First-principles data

## orthorhombic LiBaGe2 (No. 62)
r²SCAN results
bulk modulus B_0: 39 GPa

## Na2MnS2 (Ibam)
r2SCAN+rVV10 results
bulk modulus B_0: 37 GPa

## MnInBr3 (Pnma)
r2SCAN+U+rVV10 results
bulk modulus B_0: 22 GPa

## monoclinic K2WO4 (No. 12)
r2SCAN+U results
bulk modulus B_0: 33 GPa

## trigonal Ti3NbIn2C2 (No. 156)
GGA-PBEsol results
bulk modulus B_0: 150 GPa

## rhombohedral La3Pt4 (No. 148)
r2SCAN+D4 results
bulk modulus B_0: 100 GPa

## orthorhombic Pd3Sn2Sb (No. 63)
r2SCAN+rVV10 results
bulk modulus B_0: 124 GPa

## rhombohedral SrTi(BO3)2 (No. 148)
r2SCAN+rVV10 results
bulk modulus B_0: 124 GPa

## Li3AsO4 (Pmn21)
r²SCAN results
bulk modulus B_0: 71 GPa

## monoclinic P2Te2O9 (No. 9)
r2SCAN+rVV10 results
bulk modulus B_0: 64 GPa

## tetragonal Mo2Ga5 (No. 127)
r²SCAN results
bulk modulus B_0: 147 GPa

## tetragonal Na2Zn2O3 (No. 96)
r²SCAN results
bulk modulus B_0: 87 GPa

## orthorhombic Na2PdS2 (No. 36)
r2SCAN+rVV10 results
bulk modulus B_0: 46 GPa

## orthorhombic TlCuTiS3 (No. 63)
r2SCAN+rVV10 results
bulk modulus B_0: 53 GPa

## Co7Ni6 (R-3m)
r²SCAN results
bulk modulus B_0: 203 GPa

## hexagonal Hf2TaInC2 (No. 194)
r²SCAN results
bulk modulus B_0: 173 GPa

## LaGeH (Pnma)
r²SCAN results
bulk modulus B_0: 72 GPa

## Ge3SbTe6 (P21/m)
r2SCAN+rVV10 results
bulk modulus B_0: 28 GPa

## O3-type NaCrS2 (R-3m)
r²SCAN results
bulk modulus B_0: 66 GPa

## monoclinic KPt2Ge2 (No. 15)
r²SCAN results
bulk modulus B_0: 85 GPa

## orthorhombic NbVP (No. 62)
r²SCAN results
bulk modulus B_0: 227 GPa

## Ni3Sn-type MoRh3
r²SCAN results
bulk modulus B_0: 297 GPa

## Mg2CdZnO4 (Pmn21)
r²SCAN results
bulk modulus B_0: 126 GPa

## trigonal Ba5Co5O14 (No. 164)
r²SCAN results
bulk modulus B_0: 115 GPa